Relaxed structures from a DFT study of Rh(acac)3 adsorbed on Rh(111) precovered with 3.2 C2H5 per nm²

They can include metastable forms and reference structures, such as a clean host or a free molecule. Learned potentials proposed many of the starting structures, and made any amorphous part.

A slab (C10H25Rh100), relaxed in rev-vdW-DF2 with the first 50 atoms held:
135
Lattice="13.4753 0 0 -6.7377 11.67 0 0 0 25" pbc="T T F"
Rh 0 1.556 6
Rh 2.695 1.556 6
Rh 5.39 1.556 6
Rh 8.085 1.556 6
Rh 10.78 1.556 6
Rh -1.347 3.89 6
Rh 1.348 3.89 6
Rh 4.043 3.89 6
Rh 6.738 3.89 6
Rh 9.433 3.89 6
Rh -2.695 6.224 6
Rh 0 6.224 6
Rh 2.695 6.224 6
Rh 5.39 6.224 6
Rh 8.085 6.224 6
Rh -4.043 8.558 6
Rh -1.347 8.558 6
Rh 1.348 8.558 6
Rh 4.043 8.558 6
Rh 6.738 8.558 6
Rh -5.39 10.892 6
Rh -2.695 10.892 6
Rh 0 10.892 6
Rh 2.695 10.892 6
Rh 5.39 10.892 6
Rh 1.348 0.778 8.2
Rh 4.043 0.778 8.2
Rh 6.738 0.778 8.2
Rh 9.433 0.778 8.2
Rh 12.128 0.778 8.2
Rh 0 3.112 8.2
Rh 2.695 3.112 8.2
Rh 5.39 3.112 8.2
Rh 8.085 3.112 8.2
Rh 10.78 3.112 8.2
Rh -1.347 5.446 8.2
Rh 1.348 5.446 8.2
Rh 4.043 5.446 8.2
Rh 6.738 5.446 8.2
Rh 9.433 5.446 8.2
Rh -2.695 7.78 8.2
Rh 0 7.78 8.2
Rh 2.695 7.78 8.2
Rh 5.39 7.78 8.2
Rh 8.085 7.78 8.2
Rh -4.043 10.114 8.2
Rh -1.347 10.114 8.2
Rh 1.348 10.114 8.2
Rh 4.043 10.114 8.2
Rh 6.738 10.114 8.2
Rh 5.391 0.005 10.37
Rh 10.772 0 10.376
Rh 1.352 2.332 10.355
Rh 4.052 2.321 10.372
Rh 6.733 2.325 10.37
Rh 9.428 2.342 10.37
Rh 12.127 2.326 10.36
Rh -0.009 4.67 10.362
Rh 2.699 4.663 10.36
Rh 5.395 4.665 10.358
Rh 8.092 4.659 10.369
Rh 10.772 4.667 10.375
Rh -4.042 7.004 10.355
Rh -1.349 7.01 10.372
Rh 1.348 7.008 10.357
Rh 4.043 7.007 10.359
Rh 6.743 7.002 10.36
Rh -5.385 9.345 10.372
Rh -2.684 9.334 10.367
Rh -0.006 9.338 10.368
Rh 2.691 9.348 10.373
Rh 5.391 9.339 10.354
Rh -6.732 11.662 10.372
Rh -4.047 11.661 10.373
Rh 1.355 11.667 10.369
Rh 0.007 1.56 12.522
Rh 2.697 1.561 12.521
Rh 8.088 1.553 12.514
Rh 10.784 1.556 12.52
Rh -1.336 3.891 12.527
Rh 1.349 3.897 12.526
Rh 4.043 3.894 12.527
Rh 6.742 3.895 12.52
Rh -2.695 6.223 12.528
Rh 0.013 6.221 12.524
Rh 2.701 6.217 12.527
Rh 5.391 6.229 12.527
Rh 8.085 6.222 12.522
Rh 1.35 8.549 12.52
Rh 4.045 8.548 12.524
Rh -4.046 8.557 12.516
Rh 6.738 8.55 12.525
Rh -2.692 10.892 12.514
Rh 0.003 10.888 12.512
Rh 5.393 10.886 12.524
Rh 5.397 1.562 12.677
Rh 9.445 3.881 12.682
Rh -1.35 8.551 12.674
Rh -5.388 10.902 12.681
Rh 2.704 10.884 12.682
C 5.449 1.523 14.77
C 9.456 3.795 14.774
C -1.348 8.575 14.768
C -5.322 10.933 14.773
C 2.668 10.908 14.775
H 9.198 0.288 15.044
H 6.408 1.043 15.033
H 8.575 3.189 15.044
H -0.341 8.221 15.049
H -1.434 9.639 15.047
H -4.361 10.462 15.041
H 4.633 0.838 15.056
H 0.332 1.133 15.126
H 2.103 1.313 15.118
H 10.899 2.185 15.109
H -1.855 3.814 15.112
H 9.269 4.835 15.089
H -2.369 6.674 15.108
H 1.792 10.298 15.055
H 7.338 10.257 15.081
H 4.826 10.977 15.119
H 4.35 3.372 15.168
H 6.119 3.569 15.163
H -3.446 8.095 15.169
H 4.125 9.339 15.212
C 1.279 0.634 15.407
C 5.302 2.877 15.436
C 10.72 3.237 15.399
C -2.431 7.735 15.417
C 3.935 10.403 15.438
H 1.291 0.557 16.512
H 5.317 2.773 16.539
H 10.655 3.265 16.505
H -2.335 7.755 16.52
H 3.865 10.501 16.539

A slab (C10H25Rh100), relaxed in rev-vdW-DF2 with the first 50 atoms held:
135
Lattice="13.4753 0 0 -6.7377 11.67 0 0 0 25" pbc="T T F"
Rh 0 1.556 6
Rh 2.695 1.556 6
Rh 5.39 1.556 6
Rh 8.085 1.556 6
Rh 10.78 1.556 6
Rh -1.347 3.89 6
Rh 1.348 3.89 6
Rh 4.043 3.89 6
Rh 6.738 3.89 6
Rh 9.433 3.89 6
Rh -2.695 6.224 6
Rh 0 6.224 6
Rh 2.695 6.224 6
Rh 5.39 6.224 6
Rh 8.085 6.224 6
Rh -4.043 8.558 6
Rh -1.347 8.558 6
Rh 1.348 8.558 6
Rh 4.043 8.558 6
Rh 6.738 8.558 6
Rh -5.39 10.892 6
Rh -2.695 10.892 6
Rh 0 10.892 6
Rh 2.695 10.892 6
Rh 5.39 10.892 6
Rh 1.348 0.778 8.2
Rh 4.043 0.778 8.2
Rh 6.738 0.778 8.2
Rh 9.433 0.778 8.2
Rh 12.128 0.778 8.2
Rh 0 3.112 8.2
Rh 2.695 3.112 8.2
Rh 5.39 3.112 8.2
Rh 8.085 3.112 8.2
Rh 10.78 3.112 8.2
Rh -1.347 5.446 8.2
Rh 1.348 5.446 8.2
Rh 4.043 5.446 8.2
Rh 6.738 5.446 8.2
Rh 9.433 5.446 8.2
Rh -2.695 7.78 8.2
Rh 0 7.78 8.2
Rh 2.695 7.78 8.2
Rh 5.39 7.78 8.2
Rh 8.085 7.78 8.2
Rh -4.043 10.114 8.2
Rh -1.347 10.114 8.2
Rh 1.348 10.114 8.2
Rh 4.043 10.114 8.2
Rh 6.738 10.114 8.2
Rh 5.385 0.011 10.375
Rh 8.09 -0.001 10.357
Rh 10.783 0.007 10.371
Rh 1.346 2.33 10.361
Rh 4.051 2.325 10.369
Rh 6.736 2.333 10.377
Rh 9.436 2.329 10.374
Rh 12.119 2.323 10.374
Rh -0.002 4.663 10.359
Rh 2.7 4.667 10.36
Rh 5.392 4.669 10.352
Rh 8.087 4.67 10.376
Rh 10.777 4.666 10.351
Rh -1.352 7.002 10.357
Rh 1.351 7.004 10.356
Rh 4.048 7.012 10.371
Rh 6.749 7 10.369
Rh 9.422 7.003 10.373
Rh -5.395 9.344 10.37
Rh -2.697 9.338 10.359
Rh 0.003 9.343 10.361
Rh 2.709 9.334 10.37
Rh 5.383 9.332 10.374
Rh -4.05 11.665 10.368
Rh 6.74 11.662 10.368
Rh 8.088 1.547 12.525
Rh 0.011 1.557 12.52
Rh 2.697 1.561 12.521
Rh -1.333 3.899 12.523
Rh 1.354 3.894 12.528
Rh 4.04 3.889 12.52
Rh 6.735 3.891 12.525
Rh 9.439 3.896 12.522
Rh -2.687 6.227 12.519
Rh 0.003 6.224 12.528
Rh 2.688 6.218 12.525
Rh 5.387 6.218 12.512
Rh -4.039 8.553 12.521
Rh -1.336 8.55 12.525
Rh 1.344 8.553 12.525
Rh 6.736 8.557 12.515
Rh -2.69 10.891 12.522
Rh 0 10.883 12.525
Rh 2.695 10.889 12.522
Rh 5.393 10.896 12.518
Rh 5.401 1.555 12.684
Rh 10.785 1.576 12.68
Rh 8.077 6.218 12.685
Rh 4.042 8.555 12.677
Rh -5.376 10.886 12.676
C 5.391 1.612 14.778
C 10.821 1.679 14.77
C 8.028 6.257 14.779
C 4.087 8.431 14.767
C -5.333 10.837 14.769
H 5.282 2.678 15.036
H 9.741 3.565 15.034
H 7.782 7.298 15.048
H 3.283 7.723 15.029
H 5.055 7.963 15.017
H 1.347 0.226 15.073
H 10 1.017 15.089
H 4.465 1.093 15.073
H 11.778 1.218 15.063
H 7.548 1.496 15.119
H -1.957 3.73 15.084
H 7.248 4.239 15.103
H 9.071 6.06 15.08
H -4.061 9.082 15.086
H 7.202 10.338 15.06
H -3.177 10.626 15.092
H 6.011 5.519 15.192
H 2.957 10.244 15.215
H 4.724 10.469 15.22
H -0.026 11.593 15.21
C 6.611 0.999 15.438
C 10.677 3.068 15.36
C 7.063 5.281 15.426
C -4.131 10.146 15.382
C 3.916 9.761 15.472
H 6.551 1.101 16.54
H 10.644 3.023 16.467
H 7.168 5.299 16.529
H -4.184 10.171 16.488
H 3.93 9.624 16.571

A slab (C10H25Rh100), relaxed in rev-vdW-DF2 with the first 50 atoms held:
135
Lattice="13.4753 0 0 -6.7377 11.67 0 0 0 25" pbc="T T F"
Rh 0 1.556 6
Rh 2.695 1.556 6
Rh 5.39 1.556 6
Rh 8.085 1.556 6
Rh 10.78 1.556 6
Rh -1.347 3.89 6
Rh 1.348 3.89 6
Rh 4.043 3.89 6
Rh 6.738 3.89 6
Rh 9.433 3.89 6
Rh -2.695 6.224 6
Rh 0 6.224 6
Rh 2.695 6.224 6
Rh 5.39 6.224 6
Rh 8.085 6.224 6
Rh -4.043 8.558 6
Rh -1.347 8.558 6
Rh 1.348 8.558 6
Rh 4.043 8.558 6
Rh 6.738 8.558 6
Rh -5.39 10.892 6
Rh -2.695 10.892 6
Rh 0 10.892 6
Rh 2.695 10.892 6
Rh 5.39 10.892 6
Rh 1.348 0.778 8.2
Rh 4.043 0.778 8.2
Rh 6.738 0.778 8.2
Rh 9.433 0.778 8.2
Rh 12.128 0.778 8.2
Rh 0 3.112 8.2
Rh 2.695 3.112 8.2
Rh 5.39 3.112 8.2
Rh 8.085 3.112 8.2
Rh 10.78 3.112 8.2
Rh -1.347 5.446 8.2
Rh 1.348 5.446 8.2
Rh 4.043 5.446 8.2
Rh 6.738 5.446 8.2
Rh 9.433 5.446 8.2
Rh -2.695 7.78 8.2
Rh 0 7.78 8.2
Rh 2.695 7.78 8.2
Rh 5.39 7.78 8.2
Rh 8.085 7.78 8.2
Rh -4.043 10.114 8.2
Rh -1.347 10.114 8.2
Rh 1.348 10.114 8.2
Rh 4.043 10.114 8.2
Rh 6.738 10.114 8.2
Rh -0.003 0.003 10.362
Rh 2.698 0.001 10.361
Rh 5.395 0.005 10.368
Rh 10.768 0 10.373
Rh 1.351 2.344 10.372
Rh 4.051 2.328 10.367
Rh 6.732 2.326 10.37
Rh 9.428 2.343 10.371
Rh 12.126 2.333 10.353
Rh 0.002 4.665 10.374
Rh 2.687 4.658 10.375
Rh 5.389 4.665 10.36
Rh 8.092 4.658 10.372
Rh 10.778 4.668 10.375
Rh -4.038 6.999 10.353
Rh -1.345 7.005 10.376
Rh 1.347 7.005 10.354
Rh 4.037 7.002 10.363
Rh 6.74 6.997 10.358
Rh -5.383 9.337 10.359
Rh -2.68 9.332 10.372
Rh -0.007 9.336 10.368
Rh 2.69 9.347 10.372
Rh 5.388 9.337 10.356
Rh 1.353 11.667 10.369
Rh 0.005 1.55 12.523
Rh 2.694 1.55 12.52
Rh 8.09 1.553 12.513
Rh 10.787 1.552 12.518
Rh -1.344 3.885 12.521
Rh 4.046 3.892 12.519
Rh 6.744 3.895 12.522
Rh -2.699 6.227 12.527
Rh 0.008 6.225 12.523
Rh 2.703 6.224 12.528
Rh 5.397 6.231 12.526
Rh 8.086 6.227 12.521
Rh -4.047 8.56 12.524
Rh 1.349 8.554 12.517
Rh 4.049 8.551 12.527
Rh 6.745 8.554 12.525
Rh -5.393 10.889 12.529
Rh -2.699 10.893 12.521
Rh -0.001 10.889 12.512
Rh 5.398 10.889 12.527
Rh 5.394 1.564 12.671
Rh 1.348 3.894 12.681
Rh 9.447 3.882 12.685
Rh -1.351 8.553 12.68
Rh 2.704 10.883 12.677
C 5.446 1.583 14.765
C 1.325 3.848 14.774
C 9.458 3.813 14.779
C -1.314 8.585 14.773
C 2.668 10.897 14.771
H 9.315 0.292 15.047
H 6.35 1.01 15.036
H 0.463 3.213 15.037
H -0.304 8.236 15.046
H -1.4 9.65 15.047
H 1.728 10.386 15.044
H 4.56 0.999 15.068
H 8.64 3.127 15.054
H 2.244 3.31 15.06
H 4.547 3.543 15.143
H 6.324 3.565 15.088
H -1.862 4.023 15.089
H 9.173 4.834 15.083
H 0.335 5.763 15.135
H -2.353 6.691 15.118
H 11.029 2.34 15.163
H 2.115 5.844 15.195
H -3.406 8.128 15.209
H 3.962 9.18 15.166
H 4.817 10.744 15.154
C 5.451 2.961 15.399
C 10.768 3.384 15.411
C 1.243 5.209 15.437
C -2.394 7.751 15.436
C 3.868 10.248 15.432
H 5.489 2.884 16.504
H 10.713 3.458 16.515
H 1.207 5.105 16.54
H -2.275 7.762 16.538
H 3.782 10.304 16.535

A slab (C10H25Rh100), relaxed in rev-vdW-DF2 with the first 50 atoms held:
135
Lattice="13.4753 0 0 -6.7377 11.67 0 0 0 25" pbc="T T F"
Rh 0 1.556 6
Rh 2.695 1.556 6
Rh 5.39 1.556 6
Rh 8.085 1.556 6
Rh 10.78 1.556 6
Rh -1.347 3.89 6
Rh 1.348 3.89 6
Rh 4.043 3.89 6
Rh 6.738 3.89 6
Rh 9.433 3.89 6
Rh -2.695 6.224 6
Rh 0 6.224 6
Rh 2.695 6.224 6
Rh 5.39 6.224 6
Rh 8.085 6.224 6
Rh -4.043 8.558 6
Rh -1.347 8.558 6
Rh 1.348 8.558 6
Rh 4.043 8.558 6
Rh 6.738 8.558 6
Rh -5.39 10.892 6
Rh -2.695 10.892 6
Rh 0 10.892 6
Rh 2.695 10.892 6
Rh 5.39 10.892 6
Rh 1.348 0.778 8.2
Rh 4.043 0.778 8.2
Rh 6.738 0.778 8.2
Rh 9.433 0.778 8.2
Rh 12.128 0.778 8.2
Rh 0 3.112 8.2
Rh 2.695 3.112 8.2
Rh 5.39 3.112 8.2
Rh 8.085 3.112 8.2
Rh 10.78 3.112 8.2
Rh -1.347 5.446 8.2
Rh 1.348 5.446 8.2
Rh 4.043 5.446 8.2
Rh 6.738 5.446 8.2
Rh 9.433 5.446 8.2
Rh -2.695 7.78 8.2
Rh 0 7.78 8.2
Rh 2.695 7.78 8.2
Rh 5.39 7.78 8.2
Rh 8.085 7.78 8.2
Rh -4.043 10.114 8.2
Rh -1.347 10.114 8.2
Rh 1.348 10.114 8.2
Rh 4.043 10.114 8.2
Rh 6.738 10.114 8.2
Rh 2.687 -0.001 10.361
Rh 8.094 0.004 10.361
Rh -1.348 2.335 10.352
Rh 1.344 2.338 10.372
Rh 4.043 2.338 10.355
Rh 6.74 2.34 10.356
Rh 9.437 2.34 10.376
Rh 0.006 4.66 10.37
Rh 2.688 4.664 10.37
Rh 5.391 4.679 10.374
Rh 8.096 4.668 10.369
Rh 10.773 4.666 10.371
Rh -1.35 6.995 10.364
Rh 1.354 7.001 10.353
Rh 4.054 6.995 10.375
Rh 6.731 6.999 10.373
Rh 9.427 7.008 10.371
Rh -2.706 9.33 10.369
Rh -0.005 9.334 10.36
Rh 2.702 9.332 10.357
Rh 5.394 9.342 10.371
Rh 8.087 9.328 10.37
Rh -1.35 11.666 10.358
Rh 4.053 11.667 10.371
Rh 6.731 11.664 10.375
Rh 5.395 1.548 12.526
Rh 8.078 1.55 12.527
Rh 0.008 1.561 12.525
Rh 2.704 1.558 12.523
Rh 10.777 1.554 12.522
Rh -1.344 3.887 12.518
Rh 4.047 3.879 12.518
Rh 6.74 3.877 12.517
Rh -2.692 6.228 12.52
Rh 0.006 6.23 12.52
Rh 2.698 6.23 12.52
Rh 8.086 6.224 12.515
Rh -1.339 8.56 12.528
Rh 1.346 8.565 12.523
Rh 4.04 8.56 12.525
Rh 6.737 8.56 12.518
Rh -5.383 10.894 12.521
Rh -2.691 10.902 12.526
Rh 0.005 10.893 12.528
Rh 2.69 10.883 12.525
Rh 1.355 3.904 12.683
Rh 9.441 3.893 12.675
Rh 5.396 6.218 12.68
Rh -4.034 8.563 12.669
Rh 5.391 10.908 12.677
C 9.431 3.936 14.772
C 1.417 3.989 14.774
C 5.423 6.044 14.767
C -4.057 8.528 14.766
C 5.377 10.983 14.77
H 8.543 4.528 15.05
H 4.578 5.38 15.017
H 6.357 5.51 15.012
H -4.276 7.48 15.034
H -0.473 1.283 15.081
H 11.214 1.285 15.054
H 9.255 2.89 15.072
H 0.57 3.364 15.099
H 2.353 3.475 15.053
H -1.88 3.939 15.102
H -2.622 5.559 15.139
H 0.406 5.902 15.102
H 2.183 6.023 15.057
H -1.893 8.453 15.097
H -4.923 9.147 15.052
H 4.484 10.409 15.065
H 6.275 10.422 15.077
H 4.406 7.916 15.248
H -2.594 10.088 15.21
H 6.184 8.027 15.257
C 12.103 0.704 15.367
C 10.69 4.498 15.406
C 1.341 5.378 15.377
C -2.784 9.023 15.425
C 5.333 7.369 15.497
H 12.086 0.658 16.474
H 10.63 4.442 16.512
H 1.374 5.328 16.483
H -2.848 8.913 16.526
H 5.337 7.209 16.593

A slab (C25H46O6Rh101), relaxed in rev-vdW-DF2 with the first 50 atoms held:
178
Lattice="13.4753 0 0 -6.7377 11.67 0 0 0 27.5" pbc="T T F"
Rh 0 1.556 6
Rh 2.695 1.556 6
Rh 5.39 1.556 6
Rh 8.085 1.556 6
Rh 10.78 1.556 6
Rh -1.347 3.89 6
Rh 1.348 3.89 6
Rh 4.043 3.89 6
Rh 6.738 3.89 6
Rh 9.433 3.89 6
Rh -2.695 6.224 6
Rh 0 6.224 6
Rh 2.695 6.224 6
Rh 5.39 6.224 6
Rh 8.085 6.224 6
Rh -4.043 8.558 6
Rh -1.347 8.558 6
Rh 1.348 8.558 6
Rh 4.043 8.558 6
Rh 6.738 8.558 6
Rh -5.39 10.892 6
Rh -2.695 10.892 6
Rh 0 10.892 6
Rh 2.695 10.892 6
Rh 5.39 10.892 6
Rh 1.348 0.778 8.2
Rh 4.043 0.778 8.2
Rh 6.738 0.778 8.2
Rh 9.433 0.778 8.2
Rh 12.128 0.778 8.2
Rh 0 3.112 8.2
Rh 2.695 3.112 8.2
Rh 5.39 3.112 8.2
Rh 8.085 3.112 8.2
Rh 10.78 3.112 8.2
Rh -1.347 5.446 8.2
Rh 1.348 5.446 8.2
Rh 4.043 5.446 8.2
Rh 6.738 5.446 8.2
Rh 9.433 5.446 8.2
Rh -2.695 7.78 8.2
Rh 0 7.78 8.2
Rh 2.695 7.78 8.2
Rh 5.39 7.78 8.2
Rh 8.085 7.78 8.2
Rh -4.043 10.114 8.2
Rh -1.347 10.114 8.2
Rh 1.348 10.114 8.2
Rh 4.043 10.114 8.2
Rh 6.738 10.114 8.2
Rh 2.694 0.009 10.363
Rh 5.396 0.01 10.364
Rh 1.354 2.327 10.372
Rh 4.042 2.341 10.384
Rh 9.445 2.316 10.371
Rh 12.131 2.324 10.373
Rh 6.735 2.352 10.378
Rh 0.004 4.665 10.373
Rh 2.709 4.659 10.371
Rh 5.394 4.664 10.368
Rh 8.076 4.661 10.389
Rh 10.777 4.663 10.357
Rh -1.345 6.993 10.359
Rh 1.335 6.996 10.365
Rh 4.032 7.018 10.366
Rh 6.727 6.991 10.379
Rh 9.406 6.991 10.408
Rh -2.711 9.326 10.359
Rh -0.011 9.349 10.361
Rh 2.694 9.342 10.357
Rh 5.38 9.338 10.375
Rh 8.081 9.324 10.377
Rh 1.341 11.668 10.365
Rh 4.053 11.664 10.387
Rh 6.729 11.66 10.367
Rh 0.001 1.538 12.527
Rh 5.391 1.567 12.511
Rh 8.08 1.553 12.51
Rh -1.336 3.884 12.527
Rh 1.353 3.877 12.518
Rh 9.472 3.87 12.511
Rh -2.683 6.21 12.519
Rh 2.655 6.24 12.499
Rh 5.34 6.274 12.483
Rh -1.345 8.549 12.49
Rh 6.758 8.549 12.506
Rh 1.315 8.578 12.502
Rh -5.371 10.899 12.496
Rh -2.69 10.898 12.491
Rh 2.656 10.904 12.501
Rh 8.08 6.231 12.608
Rh 3.949 8.583 12.643
Rh 10.802 1.54 12.663
Rh 2.698 1.557 12.669
Rh 4.061 3.946 12.699
Rh 6.784 3.88 12.74
Rh -0.003 6.212 12.682
Rh -4.001 8.568 12.651
Rh 5.444 10.831 12.713
Rh -0.025 10.9 12.694
O 4.793 6.097 14.469
O 6.393 8.676 14.498
C 4.649 4.703 14.628
C 5.537 9.796 14.614
H 3.405 10.244 14.643
C 2.787 1.132 14.722
C 10.482 1.455 14.728
C 5.934 3.998 14.731
O 7.519 5.938 14.7
C 0.379 6.421 14.73
C -3.83 8.733 14.736
C 4.098 9.38 14.693
C -0.485 10.79 14.74
H 2.844 0.035 14.837
H 9.41 1.662 14.842
C 7.255 4.582 14.756
H 1.478 6.438 14.841
H -3.326 9.693 14.942
H -1.561 11.017 14.852
H 10.634 0.411 15.029
H 9.313 4.019 15.03
H 0.015 7.43 14.986
H -4.879 8.807 15.048
H -0.35 9.733 15.028
H 0.66 1.255 15.075
H 3.746 1.547 15.075
H -2.05 7.54 15.11
H 5.865 3.006 15.19
H 11.246 3.437 15.222
H 2.576 4.623 15.243
H -3.583 6.625 15.227
H 6.897 1.102 15.34
H 1.515 2.764 15.422
H 0.081 4.355 15.355
C -3.103 7.597 15.424
C 1.593 1.672 15.483
H -1.09 2.136 15.549
C 8.339 3.891 15.531
H 1.601 9.042 15.535
H 1.411 11.535 15.543
C 7.067 0.051 15.621
C 11.32 2.397 15.57
C 3.572 4.401 15.648
H -1.339 5.393 15.585
C -0.241 5.37 15.629
H 7.161 10.824 15.575
H 8.138 2.824 15.67
Rh 6.097 7.047 15.709
C 6.083 10.679 15.722
C 3.679 8.586 15.832
H 5.589 11.653 15.771
H 3.605 3.35 15.957
C 2.279 8.748 16.346
H 8.421 4.379 16.52
H 3.74 5.031 16.536
H -3.102 7.739 16.525
O 4.443 7.86 16.544
H 1.636 1.393 16.557
H 10.99 2.378 16.629
H 0.054 5.54 16.685
H 5.946 10.163 16.69
H 0.043 11.607 16.686
H 1.929 7.821 16.818
O 7.364 8.066 16.906
O 5.918 5.534 17.04
H 2.274 9.548 17.106
C 7.775 7.657 18.043
H -4.216 9.208 18.046
C 6.557 5.477 18.151
H 6.6 3.344 18.341
C 7.444 6.435 18.655
C -4.812 8.637 18.769
C 6.284 4.217 18.934
H 5.202 4.118 19.102
H 8.031 9.352 19.319
H -4.154 8.136 19.489
H 7.899 6.228 19.623
H 6.806 4.206 19.897

A slab (C25H46O6Rh101), relaxed in rev-vdW-DF2 with the first 50 atoms held:
178
Lattice="13.4753 0 0 -6.7377 11.67 0 0 0 27.5" pbc="T T F"
Rh 0 1.556 6
Rh 2.695 1.556 6
Rh 5.39 1.556 6
Rh 8.085 1.556 6
Rh 10.78 1.556 6
Rh -1.347 3.89 6
Rh 1.348 3.89 6
Rh 4.043 3.89 6
Rh 6.738 3.89 6
Rh 9.433 3.89 6
Rh -2.695 6.224 6
Rh 0 6.224 6
Rh 2.695 6.224 6
Rh 5.39 6.224 6
Rh 8.085 6.224 6
Rh -4.043 8.558 6
Rh -1.347 8.558 6
Rh 1.348 8.558 6
Rh 4.043 8.558 6
Rh 6.738 8.558 6
Rh -5.39 10.892 6
Rh -2.695 10.892 6
Rh 0 10.892 6
Rh 2.695 10.892 6
Rh 5.39 10.892 6
Rh 1.348 0.778 8.2
Rh 4.043 0.778 8.2
Rh 6.738 0.778 8.2
Rh 9.433 0.778 8.2
Rh 12.128 0.778 8.2
Rh 0 3.112 8.2
Rh 2.695 3.112 8.2
Rh 5.39 3.112 8.2
Rh 8.085 3.112 8.2
Rh 10.78 3.112 8.2
Rh -1.347 5.446 8.2
Rh 1.348 5.446 8.2
Rh 4.043 5.446 8.2
Rh 6.738 5.446 8.2
Rh 9.433 5.446 8.2
Rh -2.695 7.78 8.2
Rh 0 7.78 8.2
Rh 2.695 7.78 8.2
Rh 5.39 7.78 8.2
Rh 8.085 7.78 8.2
Rh -4.043 10.114 8.2
Rh -1.347 10.114 8.2
Rh 1.348 10.114 8.2
Rh 4.043 10.114 8.2
Rh 6.738 10.114 8.2
Rh 2.696 0.009 10.368
Rh 5.395 0.009 10.366
Rh 1.353 2.327 10.373
Rh 4.042 2.339 10.386
Rh 6.734 2.349 10.378
Rh 9.448 2.317 10.37
Rh 12.13 2.323 10.376
Rh 0.003 4.666 10.373
Rh 2.708 4.657 10.373
Rh 5.392 4.662 10.367
Rh 8.075 4.66 10.386
Rh 10.776 4.662 10.352
Rh -1.347 6.994 10.363
Rh 1.334 6.996 10.362
Rh 4.031 7.017 10.364
Rh 6.726 6.991 10.378
Rh 9.407 6.99 10.407
Rh -2.71 9.328 10.359
Rh -0.012 9.348 10.363
Rh 2.694 9.339 10.353
Rh 5.382 9.337 10.379
Rh 8.081 9.325 10.378
Rh 1.343 11.668 10.36
Rh 4.057 11.665 10.385
Rh 6.731 11.66 10.37
Rh -0.011 1.535 12.531
Rh 5.381 1.555 12.515
Rh 8.085 1.561 12.504
Rh -1.341 3.881 12.526
Rh 1.347 3.887 12.518
Rh 9.473 3.873 12.51
Rh -2.686 6.21 12.515
Rh 2.646 6.238 12.498
Rh 5.337 6.273 12.483
Rh 6.758 8.546 12.511
Rh -1.348 8.561 12.504
Rh 1.315 8.565 12.496
Rh -5.363 10.895 12.503
Rh -2.681 10.896 12.503
Rh 2.674 10.9 12.484
Rh 8.077 6.224 12.6
Rh -4.007 8.563 12.639
Rh 3.95 8.573 12.645
Rh 10.796 1.534 12.69
Rh 2.682 1.557 12.665
Rh 4.056 3.948 12.7
Rh 6.775 3.874 12.729
Rh -0.018 6.215 12.685
Rh 5.44 10.819 12.729
Rh 0 10.914 12.683
O 4.809 6.112 14.475
O 6.417 8.671 14.511
C 4.646 4.721 14.625
C 5.528 9.765 14.627
C 2.526 1.196 14.723
C 10.33 1.33 14.725
C 5.922 4.001 14.723
C 7.249 4.568 14.737
O 7.533 5.921 14.679
C -3.922 8.493 14.726
C 4.102 9.303 14.715
H 3.382 10.141 14.668
H 9.242 1.509 14.782
C 0.078 6.395 14.764
C 0.265 10.894 14.757
H 2.503 0.1 14.873
H 0.384 1.472 14.889
H 1.356 10.909 14.925
H 10.479 0.273 14.978
H 9.3 4.004 14.985
H 1.117 6.14 15.029
H -4.055 7.43 14.986
H -0.06 7.468 14.969
H -1.767 8.557 15.019
H -4.831 9.032 15.024
H 3.475 1.564 15.143
H -0.114 9.912 15.075
H -2.562 10.145 15.144
H 5.84 3.015 15.184
H 2.579 4.713 15.25
H 6.786 1.312 15.273
H 1.311 2.937 15.261
H -1.957 5.792 15.282
H 5.265 0.4 15.378
C 1.314 1.842 15.363
H 11.033 3.278 15.422
H -0.751 4.485 15.374
C -2.683 9.071 15.363
C 6.351 0.341 15.548
C 8.335 3.878 15.506
C -0.911 5.559 15.549
H 1.606 8.677 15.507
C 3.564 4.422 15.64
H 7.102 10.912 15.551
C 11.082 2.219 15.698
H 8.14 2.811 15.656
Rh 6.141 7.03 15.715
C 6.047 10.667 15.733
H 12.146 1.958 15.758
H 5.47 11.591 15.824
H 3.543 3.357 15.899
C 3.712 8.499 15.858
C 2.298 8.565 16.35
H 1.239 1.598 16.443
H 8.436 4.373 16.489
H -2.712 8.961 16.467
H 6.511 0.198 16.636
H 3.766 5.002 16.555
H -0.8 5.739 16.639
O 4.508 7.825 16.585
H 10.659 2.121 16.718
H 5.99 10.119 16.692
H 2.051 7.664 16.926
O 7.429 8.013 16.924
O 5.946 5.5 17.024
H 2.179 9.446 17.003
C 6.562 5.427 18.146
C 7.831 7.578 18.055
H 6.551 3.293 18.319
H -4.786 9.511 18.429
H -3.629 8.162 18.48
C 7.455 6.368 18.667
C -4.65 8.473 18.754
C 6.255 4.168 18.918
H 5.169 4.094 19.082
H 7.893 6.151 19.64
H -4.743 8.403 19.846
H 6.772 4.137 19.883
